Task: estimate the DFT-PBEsol result for CrFeTe₂ (Pmma) ((1+1) SL) (remark: not the ground state).
Answer: calculated density 7.866 g cm⁻³, average distance from each atom to its closest neighbor 2.680 Å, lattice constant a 5.436 Å, b lattice parameter 4.056 Å, c-axis length 6.952 Å and average distance between Cr and its 8 nearest neighbours 2.719 Å

In the lab, Co (Fm-3m) shows a saturation moment per atom of 1.7 μB (fcc, approximate value).
Task: estimate the LDA (VWN) result for fcc cobalt.
Answer: total magnetic moment per atom 1.61 Bohr magnetons per atom

Q: What does PET-MAD-S 1.6 (machine-learned potential) give for TiSnSi2Ge4 (P-42m) (1 + 1 superlattice)?
A: The arithmetic mean of the Voigt and Reuss shear moduli is 21.85 GPa and the modulus of elasticity (Hill average) is 59.07 GPa.

Task: estimate the MACE-MPA-0 (machine-learned potential) result for ordered Al₀.₅Ga₀.₅P₀.₅As₀.₅ (R3m) ((2+2) SL).
Answer: volume per atom 22.1 A^3/atom

Task: estimate the DFT-PBE result for BaSrZrSnO₆ (Pmmm) ((1+1) SL).
Answer: formation energy -2.75 eV atom⁻¹

Task: estimate the PET-OMAD-S (machine-learned potential) result for LiMg (P-6m2) (1 + 1 superlattice).
Answer: volume per atom 20.9 A^3/atom

Q: What does AM05 give for HfNbCN (P3m1)?
A: The DOS within ~0.4 eV of EF is 0.199 states/eV per atom.

Task: estimate the DFT-PBE result for ordered Hf₀.₅Zr₀.₅N (C2/m).
Answer: formation energy -1.70 eV atom⁻¹

Task: estimate the DFT-PBEsol result for TaVNbCN₂ (Amm2) ((2+2) SL).
Answer: volume per atom 10.6 A^3/atom

Task: estimate the DFT-PBE result for ordered Al₀.₅In₀.₅GaNAs (Pm) ((1+1) SL).
Answer: calculated density 5.271 g cm⁻³, average distance from each atom to its closest neighbor 2.111 Å, lattice constant a 6.150 Å, b lattice parameter 3.636 Å, c-axis length 6.469 Å and β (conventional cell) 90.21 degrees

Q: What does optB88-vdW give for LaPd₂Sb₂ (P4/nmm)?
A: The formation energy is -0.76 eV atom⁻¹.

Q: What does DFT (LDA) give for In₂NAs (P3m1)?
A: The formation energy is -0.04 eV atom⁻¹.

Measurements on AlN (wurtzite, P63mc) find a band gap of 6.1 eV (0 K).
Q: What does HSE06@PBE give for layered hexagonal AlN (P63/mmc)?
A: The theoretical VBM–CBM gap is 4.52 eV.

Q: What does DFT-PBE give for ordered Sn₀.₅Si₀.₂₅Ge₀.₂₅C (P3m1) ((3+3) SL)?
A: The theoretical VBM–CBM gap is 1.15 eV.

Task: estimate the DFT-PBE result for a freestanding sheet of HfSTe (double layer, interlayer rotation 180°, Te at the Hf top site) (remark: doubtful).
Answer: work function 4.92 eV

Q: What does PBE+D3(BJ) give for ZrSnS₄ (P2/m)?
A: The formation energy is -1.04 eV atom⁻¹.